Computed values

formula & space group & functional & result & lab value \\
\hline
orthorhombic Y$_3$GaSe$_6$ & Cmc2$_1$ & MACE-MPA-0 (machine-learned potential) & Hill shear modulus 22.97 GPa; Young's modulus E in the Hill approximation 59.56 GPa; maximum zone-centre vibrational frequency of the computational cell 236.0 1/cm; Hill-averaged Poisson ratio 0.296; speed of sound (longitudinal, polycrystalline) 3.958 km/s; transverse acoustic velocity v$_T$ in polycrystalline form 2.129 km/s & - \\
Zn2Sn2P3As & C2 & MACE-MPA-0 (machine-learned potential) & Hill shear modulus 31.56 GPa; Young's modulus E in the Hill approximation 82.21 GPa; Hill-averaged Poisson ratio 0.302 & - \\
tetragonal ZrTiAg & I4mm & PET-OMat-S (machine-learned potential) & Hill shear modulus 38.35 GPa; Young's modulus E in the Hill approximation 101.9 GPa; C$_{11}$ 160.4 GPa; C$_{12}$ 41.57 GPa; C$_{13}$ 90.47 GPa; C$_{33}$ 131.6 GPa & - \\
monoclinic Li$_2$AlGaSe$_4$ & Pc & PET-OMat-S (machine-learned potential) & Hill shear modulus 18.68 GPa; Young's modulus E in the Hill approximation 47.83 GPa; maximum zone-centre vibrational frequency of the computational cell 369.0 1/cm; Hill-averaged Poisson ratio 0.280; speed of sound (longitudinal, polycrystalline) 4.062 km/s; transverse acoustic velocity v$_T$ in polycrystalline form 2.244 km/s & - \\
monoclinic Sc$_5$In$_3$C$_4$S$_4$ & Cm & PET-OMat-S (machine-learned potential) & Hill shear modulus 68.37 GPa; Young's modulus E in the Hill approximation 171.1 GPa; maximum zone-centre vibrational frequency of the computational cell 579.5 1/cm; E$_{mix}$ (ref. Sc$_2$CS and In$_2$CS, both R$\bar{3}$m) 21.24 meV/atom; Hill-averaged Poisson ratio 0.251; speed of sound (longitudinal, polycrystalline) 6.530 km/s & - \\
spinel tritin tetranitride & Fd$\bar{3}$m & r²SCAN & Hill shear modulus 107.3 GPa; Young's modulus E in the Hill approximation 270.3 GPa; C$_{11}$ 282.6 GPa; C$_{12}$ 139.4 GPa; C$_{44}$ 140.8 GPa; Hill-averaged Poisson ratio 0.259 & shear modulus = 64 GPa (γ, spinel, nanoindentation) \\
BaSrS2O8 & P-3m1 & PBEsol & Hill shear modulus 20.11 GPa; Young's modulus E in the Hill approximation 53.45 GPa; C$_{11}$ 82.43 GPa; C$_{12}$ 41.05 GPa & - \\
trigonal ScAgSe$_2$ & P$\bar{3}$m1 & PBEsol & Hill shear modulus 25.31 GPa; Young's modulus E in the Hill approximation 68.33 GPa; C$_{11}$ 114.7 GPa; C$_{12}$ 54.28 GPa; C$_{13}$ 56.05 GPa; C$_{33}$ 121.5 GPa & - \\
tetragonal MnFe$_3$ & I4/mmm & PET-OMat-S (machine-learned potential) & Hill shear modulus 60.44 GPa; Young's modulus E in the Hill approximation 133.2 GPa; C$_{11}$ 81.69 GPa; C$_{12}$ 57.78 GPa; C$_{13}$ 35.83 GPa; C$_{33}$ 82.16 GPa & - \\
RbTlAu2I4 & I222 & PBEsol & Hill shear modulus 3.14 GPa; Young's modulus E in the Hill approximation 8.59 GPa; Hill-averaged Poisson ratio 0.368; speed of sound (longitudinal, polycrystalline) 1.516 km/s; transverse acoustic velocity v$_T$ in polycrystalline form 0.693 km/s & - \\
monoclinic KGeF$_3$ & P2$_1$/m & SevenNet-l3i5+D3(BJ) (machine-learned potential) & Hill shear modulus 7.68 GPa; Young's modulus E in the Hill approximation 19.91 GPa; Hill-averaged Poisson ratio 0.296; speed of sound (longitudinal, polycrystalline) 2.936 km/s; transverse acoustic velocity v$_T$ in polycrystalline form 1.580 km/s; θ$_D$^el 199.6 K & - \\
tetragonal Pt$_3$Ni$_2$Au & P4/mmm & EAM (force field) & Hill shear modulus 43.38 GPa; Young's modulus E in the Hill approximation 121.5 GPa; C$_{11}$ 300.4 GPa; C$_{12}$ 169.2 GPa; C$_{13}$ 190.3 GPa; C$_{33}$ 196.2 GPa & - \\
trigonal barium zinc oxide & P3$_1$21 & r²SCAN & Hill shear modulus 36.41 GPa; Young's modulus E in the Hill approximation 96.63 GPa; C$_{11}$ 139.1 GPa; C$_{12}$ 74.58 GPa; C$_{13}$ 69.14 GPa; C$_{33}$ 134.6 GPa & - \\
rhombohedral PdPt$_2$Sb$_2$ & R$\bar{3}$m & MACE-MPA-0 (machine-learned potential) & Hill shear modulus 16.32 GPa; Young's modulus E in the Hill approximation 46.72 GPa; C$_{11}$ 125.3 GPa; C$_{12}$ 112.8 GPa; C$_{13}$ 96.18 GPa; C$_{33}$ 168.9 GPa & - \\
YCo2AlC & Cmcm & PET-OMat-S (machine-learned potential) & Hill shear modulus 70.15 GPa; Young's modulus E in the Hill approximation 180.1 GPa; Hill-averaged Poisson ratio 0.284; speed of sound (longitudinal, polycrystalline) 6.274 km/s; transverse acoustic velocity v$_T$ in polycrystalline form 3.446 km/s; θ$_D$^el 476.6 K & - \\
HfAuIn & P-6m2 & MACE-MPA-0 (machine-learned potential) & Hill shear modulus 45.48 GPa; Young's modulus E in the Hill approximation 121.6 GPa; C$_{11}$ 194.4 GPa; C$_{12}$ 123.3 GPa; C$_{13}$ 78.34 GPa; C$_{33}$ 179.3 GPa & - \\